DFT results

## scheelite-type barium molybdate(VI), oxygen-site carbon
DD-RSH-CAM results
remark: further charges may be stable
(0/-) CTL above the VBM: 5.13 eV
(0/-) CTL below the CBM: 2.32 eV
(-/2-) CTL above the VBM: 5.68 eV
(-/2-) CTL below the CBM: 1.77 eV

## Sr₂B₅O₉(OH)·H₂O [P1], strontium-site lithium, 1a (0.0, 0.81, 0.48)
r2SCAN with HSE06 band edges results
remark: further charges may be stable
(0/-) CTL above the VBM: 2.25 eV
(0/-) CTL below the CBM: 4.70 eV